Calculated properties

r²SCAN+rVV10 on rev-vdW-DF2 geometries predicts that an ordered monolayer of the aminosilane C15H35NSi (O-H* + R-SiMe2(NMe2) → O-SiMe2R* + HNMe2, R = undecyl) on α-cristobalite SiO2(101) (4.9 single silanols/nm²) (surface density 2.45 molecules per nm², 2 in each cell) (remark: not checked against measurements) has a monolayer formation energy per molecule from the uncoated substrate and the vapor (negative values favorable) of -1.56 eV.
HSE06-D3(BJ)//r²SCAN+rVV10 gives the reaction O-H* + MoOCl4 → O-MoOCl3* + HCl on amorphous Al2O3 with 7.2 OH per nm² (1.11 nm² cell) (remark: not checked against measurements; one patch of a glass that a learned potential made; other bonds change too; the slab has a lower form) a ΔE_rxn (separated reactants → adsorbed products) of -1.90 eV, a ΔEr for non-interacting reactants going to non-interacting products of -1.36 eV and an E_des of the gaseous product of 0.54 eV.
r2SCAN gives Si substituting for Co at the coincidence interface of B20 CoSi(001) with Ti-terminated TiN(111) (substituting on the most compressed Co site, one antisite atom per 1.15 nm², matched at 6:15 surface cells, rotated by 0°, TiN strained by 1.5% and -2.4%) (remark: not checked against measurements; an idealized interface, with no sites tried inside the TiN; the host has moments that may be an artifact; the interface was relaxed in a higher electronic state) an E_seg relative to a substitutional site in bulk CoSi (negative if bound) of -0.54 eV.
HSE06-D3//r²SCAN+rVV10 gives CoCp(CO)2 adsorbed on bare Cu2O(111) (coverage 0.81 × 10¹⁴ cm⁻², molecular state) (remark: not checked against measurements; the surface is metastable, as it has a lower form; a bond of the surface opens) an Ead (negative values indicate attraction to the surface) of -1.84 eV.
a collision-limit estimate on CCSD(T)//PBE0-D3(BJ) gives the gas-phase reaction NiCl2(cod) → NiCl2 + cod (cod: 1,5-cyclooctadiene) (remark: not checked against measurements; a ground state's spin is unsure; the program warned about an electronic state) an upper limit of log10 k∞ (k∞ in s⁻¹) at 200 °C of 2.1, an upper limit of log10 k∞ (k∞ in s⁻¹) at 300 °C of 4.9 and an upper limit of log10 k∞ (k∞ in s⁻¹) at 400 °C of 6.8.
optB88-vdW//rev-vdW-DF2 predicts that the surface reaction AlF2_ads → AlF_ads + F_ads on single-crystal W(110) (remark: this method puts whole depositions too far uphill) has a reaction energy relative to isolated adsorbed species, without coadsorbate interactions of 0.27 eV.
r²SCAN ΔSCF on r²SCAN+rVV10 geometries predicts that an O atom (bonded to C and Hf) of gaseous methoxo(methyl)bis(methylcyclopentadienyl)hafnium (Hf(MeCp)2Me(OMe)) (isolated molecule) (remark: its lab check passed, but lacked some of these elements) has an O 1s core ionization energy (vacuum-level reference, calibrated using one measured peak) of 536.44 eV, an EB(O 1s) − EB(O 1s of O bonded to 2 H in gas-phase H2O) of -3.46 eV, a ΔBE_initial(O 1s) vs. O bonded to 2 H in H2O(g) of -0.83 eV and a final-state effect on the O 1s core-electron binding energy shift from O bonded to 2 H in gaseous H2O of -2.63 eV.
scalar-relativistic r²SCAN gives the Ne + Ni system (two neutral atoms in free space) (for the lowest state found, signed by the polarity of the nickel end) a μ(R = 1.6 Å) of -2.58 D, a μ(R = 1.8 Å) of -2.11 D, a μ(R = 2 Å) of -1.66 D, a μ(R = 2.2 Å) of -1.26 D, a μ(R = 2.4 Å) of -0.93 D and a μ(R = 2.6 Å) of -0.66 D.
ωB97M-V//ωB97X-D3(BJ) predicts that gas-phase NH2⁺ formation via e⁻ + ScH2(NH2) → ScH2 + NH2⁺ + 2e⁻ (remark: not checked against measurements) has a thermodynamic threshold energy at 0 K of 15.45 eV.
r2SCAN predicts that Cl substituting for Sc at the Σ3 (112)[1-10] symmetric tilt grain boundary in L1_2 Al3Sc (A = 1.64 nm² per solute) (remark: not checked against measurements; the host has moments that may be an artifact; the cut leaves faces that lie above the crystal's plain ones) has an effect of solute on work of separation, per solute atom, Rice-Wang (positive = cohesion-enhancing, negative = embrittling), ground-state solute site on either fracture surface of -2.73 eV, a Δ(2γ_int), solute at its most stable site on either fracture surface of -0.27 J m-2 and a segregation energy at the free surface for the solute in its preferred site on either fracture surface, zero at a substitutional site in bulk Al3Sc (negative = segregates) of -4.72 eV.
a collision-limit estimate on ωB97M-V//PBE0-D3(BJ) gives the gas-phase reaction CoCl2(NH2Me) → CoCl2 + MeNH2 (remark: not checked against measurements) an upper limit of log10 k∞ (k∞ in s⁻¹) at 200 °C of 4.1, an upper limit of log10 k∞ (k∞ in s⁻¹) at 300 °C of 6.3 and an upper limit of log10 k∞ (k∞ in s⁻¹) at 400 °C of 7.8.
rev-vdW-DF2 predicts that a parallel bilayer of H-MoTe2 midway between AbA BcB and AbA CaC stacking (stacking written from the bottom layer up, anion sites capitalized, field-effect doping with two symmetric gates, 300 K electronic temperature, no relaxation upon doping) (remark: not checked against measurements) has an electronic free energy relative to AbA BcB stacking at an electron density of 3×10¹³ cm⁻² of 22.25 meV per unit cell.
scalar-relativistic PBE0 predicts that the F + Nb system (two neutral atoms in free space) (lowest electronic state found, head-on collision, vs. center-of-mass energy) (remark: not checked against measurements) has a r_min at 1000 eV of 0.4518 Å and a r_min at 3000 eV of 0.2956 Å.
r²SCAN+rVV10 gives MoCl5 adsorbed on a full inhibitor layer of dichlorodimethylsilane (bound by SiMe2Cl2 + H* → SiC2H6Cl* + HCl; 2.6 per nm²), less one molecule per cell, on a-Si3N4 surface bearing 4.3 NH2 groups and 4.3 NH groups per nm² (surface cell area 1.16 nm²) (remark: not checked against measurements; one patch of a glass that a learned potential made; the slab has a lower form) a molecular ΔE_ads (negative for binding) of -1.19 eV.
r2SCAN gives Rh on La's site in hexagonal La2O3 [P-3m1] (remark: the spin is unsure) a local magnetic moment on the Rh atom in charge state 0, within its PAW sphere of 1.48 μ_B and a local magnetic moment on the Rh atom in charge state -1, within its PAW sphere of 0.82 μ_B.
rev-vdW-DF2//r²SCAN+rVV10 gives the reaction SiCl2* → SiCl* + Cl* (decomposition of an adsorbed fragment; the group's Cl moves to a surface Si atom that is bonded to its site) bridging neighbouring atoms of two dimers in one row (Si and Si) on Si(001)-(2×1), bare except at the reaction site (2.36 nm² supercell) (remark: r2SCAN+rVV10 missed its lab check on barriers; a state with two lone dangling bonds may have a lower, spin-polarized form; the saddle covers only part of the step) an activation energy Ea of 0.27 eV and a reverse reaction barrier of 0.73 eV.
RPBE predicts that YNi2Si2 [I4/mmm] (remark: not checked against measurements) has an a-axis Drude plasma energy squared of 18.7 eV² and a squared Drude plasma frequency (ħω_p)² along c of 32.9 eV².
HSE06 gives wurtzite AlN with Mg on 25% of the cation sites and Ti on 25% of the cation sites (stress-free, one quasi-random Al24Mg12Ti12N48 cell) (remark: the same calculation in r2SCAN+rVV10 missed its lab check) an electronic dielectric constant in the basal plane of 4.95 and an ε∞ parallel to c of 5.19.
RPBE predicts that a single Mo adatom on Ir(111) (remark: the same calculation in r2SCAN+rVV10 missed its lab check on barriers) has an adatom migration barrier for hopping in the most favorable direction of 0.558 eV.
rev-vdW-DF2//r²SCAN+rVV10 predicts that the reaction iPrOH → C3H7O* + H* (by C-H scission, on the surface's metal atoms; iPrOH = isopropanol) on bare TiN(100) (1.16 nm² cell) (remark: r2SCAN+rVV10 missed its lab check on barriers) has a transition-state level, with the zero of energy at the separated reactants of 1.01 eV.
HSE06 gives Ag on the Ti site in rutile titanium(IV) oxide [P42/mnm] (spin magnetic moments of 0 and 1 μB in charge states -1 and -2, respectively, metastable in charge state -2) (remark: the spin is unsure; a lower electronic state was found; depends on the cell's size; the host also self-traps holes; such barriers missed their lab check, and real ones can be far lower) an Eb,p (classical, CC diagram, q = -2 before capture) of 0.01 eV and a Marcus barrier height for hole trapping at the defect with charge -2 of 0.00 eV.
B3LYP-D4/C-PCM predicts that the fourth transition state in the aqueous cleavage of the Ge-O bond of Ge(OH)F2-OGe(OH)3 (a cluster model of GeO2) by F⁻ (3 further explicit waters, etchant at 1 mol/L, associative path; at this point: Ge-O breaks) has a d(Ge–O) for the bond to the leaving group of 2.640 Å and an imaginary-mode frequency νi (magnitude) of 46 cm⁻¹.
r²SCAN+SOC + Boltzmann transport with a constant relaxation time predicts that LaSn [Cmcm] (r2SCAN structure, axes c < a < b) (remark: the same calculation in r2SCAN missed its lab check on Hall coefficients for a constant mean free path; so anisotropic that a polycrystal's value can lie far from the mean) has an ordinary low-field Hall coefficient RH for B ∥ a at 295 K (negative for electrons) of 1.36 ×10⁻¹⁰ m³/C, an ordinary low-field Hall coefficient RH for B ∥ b at 295 K (negative for electrons) of 11.7 ×10⁻¹⁰ m³/C, a normal Hall coefficient at 295 K in a weak magnetic field parallel to c (negative for n-type conduction) of 5.19 ×10⁻¹⁰ m³/C and an orientationally averaged weak-field ordinary Hall coefficient at 295 K of 6.09 ×10⁻¹⁰ m³/C.
HSE06 (partly with r²SCAN force constants) + T-matrix and Boltzmann transport predicts that Ga on the Zn site in wurtzite zinc monoxide [P63mc] (net charge +1 per defect, number density 1 x 10^20/cm^3, scattering by free charge carriers excluded) (remark: the same calculation in r2SCAN missed its lab check on dopants that give free carriers; the defect's scattering is probably a little low) has a mean phonon relaxation rate due to defect scattering at 1.5 THz of 0.38 ns⁻¹, a mean phonon relaxation rate due to defect scattering at 2 THz of 1.1 ns⁻¹, a mean phonon relaxation rate due to defect scattering at 3 THz of 7.5 ns⁻¹ and a mean phonon relaxation rate due to defect scattering at 4 THz of 14 ns⁻¹.
LDA gives the polar Pca2₁ phase of Hf0.5Zr0.5O2 with 3.12 cat.% Mg and compensating vacancies on 1.56% of O sites ((111) film, -1% biaxial strain, Zr16Hf15MgO63 SQS cell, homogeneous polarization switching via the tetragonal phase) (remark: not checked against measurements) a transition-state energy for polarization switching, relative to the initial polar state of 45.3 meV per formula unit, a ΔE(reversed − initial), same dopant site occupancy of 11.6 meV per formula unit and a ½ΔP on switching, c-axis component of 53.6 μC cm⁻².
rev-vdW-DF2 predicts that solid Sn(C6H12NS2)2(C4H9)2 (C6H12NS2 has SMILES CCCCN(C)C(=S)[S-], C4H9 has SMILES [CH2-]CCC) (molecular crystal, SG C2/c, 2 f.u./primitive cell) (remark: this method missed its lab check on differences between like compounds; melting and decomposition are ignored; this method overstates metal-organics' vapor pressures, on average over tenfold; this functional's sublimation energies depend on the pseudopotentials) has a log10 of the 25 °C saturation vapor pressure in Pa of -12.8, a log10 of the 225 °C saturation vapor pressure in Pa of 0.6, a log10 of the 275 °C saturation vapor pressure in Pa of 2.4, a log10 of the 325 °C saturation vapor pressure in Pa of 3.9 and a temperature at which the vapour pressure of the solid reaches 1 Torr of 539 K.
RPBE on rescaled r²SCAN geometries gives the H-N interstitial pair in Mo (molybdenum) [Im-3m] (cell with 108 lattice sites, solute–solute distance 3.56 Å, 1 bridging host atom, H 4-fold and N 6-fold coordinated to Mo) (remark: not checked against measurements; the interaction reaches far, so further shells and periodic images may matter) an Eb (positive if bound) of 0.061 eV.
PBEsol (partly with r²SCAN force constants) + T-matrix and Boltzmann transport predicts that Fe on the Ga site in hexagonal gallium mononitride (neutral charge state, spin moment 5 μB, defect density 1×10²⁰ cm⁻³, orientationally averaged) (remark: the same calculation in r2SCAN missed its lab check; leaves out scattering by the defect's spin or reorientation) has a lattice thermal conductivity at 300 K with a boundary scattering length of 20 nm of 19.8 W m-1 K-1, a lattice thermal conductivity at 300 K with a boundary scattering length of 100 nm of 53.9 W m-1 K-1 and a lattice thermal conductivity at 300 K with a boundary scattering length of 1000 nm of 122 W m-1 K-1.
PBE0-D3(BJ)/SMD//B3LYP-D4 gives the aqueous cleavage of the Si-Ge bond of SiH2(GeH3)-GeH3 (a cluster model of SiGe) by HF2⁻ (3 further explicit waters, etchant at 1 mol/L, associative path) (remark: this method missed its lab check; rough, as its top isn't a saddle; ωB97M-V's barriers for Ge and SiGe are far above those from measured etch rates) a Gibbs free energy of activation ΔG‡ at 25 °C for the greatest climb from the reactants or any previously reached minimum of 87.6 kJ/mol and a log10 of the Eyring rate constant per bond (s⁻¹) at 25 °C and 1 M etchant of -2.6.
RPBE//r²SCAN+rVV10 predicts that the reaction aniline → C6H6N* + H* (by C-H scission) on bare WC(0001), ending in W (0.88 nm² cell) (remark: r2SCAN+rVV10 missed its lab check on barriers) has an Ea from the adsorbed state of 1.29 eV and a transition-state level, with the zero of energy at the separated reactants of 0.15 eV.
r2SCAN predicts that oxygen vacancy in amorphous indium–zinc oxide (In:Zn atomic ratio 1:5) (simulation cell of 150 atoms, sample ID 6) (remark: a learned potential made the glass; not checked against measurements) has a minimax barrier for long-range diffusion starting at the lowest-energy site, charge state +2 of 1.00 eV.
r2SCAN predicts that a Ga atom (bonded to 5 O; to 4 O without the defect; 2.42 Å from the defect) at interstitial H (charge -1; as a hydroxyl; nearest metals Ga at 2.4 Å, Ga at 2.4 Å, Ga at 2.5 Å, Ga at 2.8 Å and Ga at 3.2 Å) in glassy Ga2O3 (remark: not checked against measurements; a learned potential made the glass; metals trap two of the electrons, and in HSE06 such forms are almost never as stable as charge +1; includes a lasting rearrangement of the glass; without the cell's charged background, about 0.2 eV higher per unit of positive charge; with the core hole its sign may differ) has a ΔEB(Ga 1s, initial state) with respect to the pristine-film Ga average of -0.01 eV and an initial-state gallium 1s core-electron binding energy minus that of the same atom without the defect of 0.08 eV.